{"formula": "TiRh2Al", "sg": "I4/mmm", "case": "(100) surface, 8.2 Å film", "xc": "PBEsol", "WF [eV]": 4.48}
{"formula": "PdGaO2", "sg": "R-3m", "case": "(11-20) surface, 8.8 Å film", "xc": "PBEsol", "surface energy γ [J m⁻²]": 1.35}
{"formula": "BaCaCuO3", "sg": "C2/m", "case": "(100) surface, 12.4 Å film", "xc": "PBEsol", "surface energy γ [J m⁻²]": 0.57}
{"formula": "intermetallic ScNi5Al4", "sg": "P4/mmm", "case": "Mn_Ni center (14-fold site), 1 of 20 replaced", "xc": "LDA", "remark": "doubtful: it includes the strain energy of another functional's geometry", "substitution energy [eV]": 0.98}
{"formula": "intermetallic WAl4", "sg": "P1", "case": "Fe_Al center (site 5 of 7), 1 of 24 replaced", "xc": "r2SCAN+rVV10", "N(E) within ~0.4 eV of EF [states/eV per atom]": 0.314, "spin polarisation in the vicinity of the Fermi level [%]": 1.66, "total spin moment per cell [Bohr magnetons]": 3.154, "highest spin magnetic moment among all atomic sites [Bohr magnetons]": 2.840}
{"formula": "HgP2", "sg": "P43212", "case": "(001) surface, 14.7 Å film", "xc": "HISS", "VBM depth below vacuum [eV]": 5.34}
{"formula": "manganese silicide (Mn3Si4)", "sg": "I4/mmm", "case": "Ge_Si center (next to 8 Mn and 6 Si), 1 of 20 replaced", "xc": "PBEsol", "lattice constant a [Å]": 2.883, "c lattice constant [Å]": 18.43, "mean dopant-site bond length (CN = 14) [Å]": 2.624, "volume change per atom [%]": 0.822}
{"formula": "Ti2FeIn", "sg": "P4/mmm", "xc": "PBEsol", "atomic volume [Å3/atom]": 15.6}
{"formula": "intermetallic Ba3Ag4Sn2", "sg": "C2/m", "case": "(010) slab, slab thickness = 4.8 Å", "xc": "PET-OMat-S (machine-learned potential)", "surface energy γ [J m⁻²]": 0.48}
{"formula": "BeZnSn2As4", "sg": "I-4", "case": "(100) surface, 8.6 Å film", "xc": "HISS+SOC", "theoretical energy band gap [eV]": 1.37}
{"formula": "Co2CuAl2", "sg": "I4/mmm", "xc": "vdW-DF2", "N(E) within ~0.2 eV of EF [states/eV per atom]": 0.766, "spin polarisation in the vicinity of the Fermi level [%]": -57.70, "highest spin magnetic moment among all atomic sites [Bohr magnetons]": 1.228}
{"formula": "GaAl2N2As", "sg": "P1", "xc": "optB88-vdW", "N(E) within ~0.4 eV of EF [states/eV per atom]": 0.065}
{"formula": "Zn4CdS4Se", "sg": "I-4m2", "case": "P_Se center, 1 of 5 replaced", "xc": "optPBE-vdW", "remark": "doubtful: it includes the strain energy of another functional's geometry", "substitution energy [eV]": 1.99}
{"formula": "tin zirconium oxide (SnZrO3)", "sg": "R-3", "case": "2D sheet, layer count 3", "xc": "LDA", "E_vac − E_CBM [eV]": 2.99}
{"formula": "Cu3Ga3S4O2", "sg": "P-1", "xc": "PBEsol", "hole effective mass mh* harmonically averaged over directions [m0]": 1.231}
{"formula": "mercury thallium chloride (HgTlCl)", "sg": "P4/nmm", "case": "(100) slab, slab thickness = 8.7 Å", "xc": "r2SCAN+SOC", "theoretical energy band gap [eV]": 1.52}
{"formula": "Sc2InS", "sg": "R3m", "case": "(11-20) surface, 8.8 Å film", "xc": "r2SCAN", "WF [eV]": 2.91}
{"formula": "Cd3Mg2S3Se2", "sg": "Imm2", "case": "(100) slab, slab thickness = 6.2 Å", "xc": "AM05", "surface energy γ [J m⁻²]": 0.48}
{"formula": "intermetallic Th2Pd2In", "sg": "P4/mbm", "xc": "HSE06", "theoretical energy band gap [eV]": 0.00}
{"formula": "CrIrAl2", "sg": "Fm-3m", "case": "neutral Cr-on-Ir antisite, 32-atom cell, from the pure elements", "xc": "SevenNet-l3i5 (machine-learned potential)", "E_form [eV]": 2.49}
{"formula": "A15 IrNb3", "case": "Bi_Nb center, 1 of 24 replaced", "xc": "optB88-vdW", "remark": "doubtful: it includes the strain energy of another functional's geometry", "substitution energy [eV]": 1.88}
{"formula": "zirconium molybdenum nitride (ZrMoN2)", "sg": "Pnma", "case": "(010) slab, slab thickness = 4.5 Å", "xc": "r2SCAN", "surface energy γ [J m⁻²]": 2.44}
{"formula": "Y2Ni3Cu", "sg": "P63/mmc", "xc": "HSE06", "N(E) within ~0.4 eV of EF [states/eV per atom]": 0.397}
{"formula": "yttrium copper silicide (YCu2Si2)", "sg": "I4/mmm", "case": "(100) slab, slab thickness = 7.9 Å", "xc": "PBEsol", "WF [eV]": 4.22}